Simulation summary

| crystal | symmetry | system | method | remark | lowest zone-centre optic mode frequency (negative when imaginary) [cm⁻¹] |
|---|---|---|---|---|---|
| BaFe2SbAs | I4mm | - | r2SCAN | doubtful: the cells may be in different spin or electronic states, so their differences needn't come from the stated change | 89.90 |
| CaCdGa₃ intermetallic | I4̄m2, No. 119 | - | PET-MAD-S 1.6 (machine-learned potential) | - | 55.20 |
| BiGaF6 | R-3 | +0.5% biaxial strain in the (11-20) plane | r2SCAN | - | 109.2 |
| titanium niobium nitride (TiNb₅N₆) | R32, No. 155 | - | SevenNet-l3i5 (machine-learned potential) | - | 169.9 |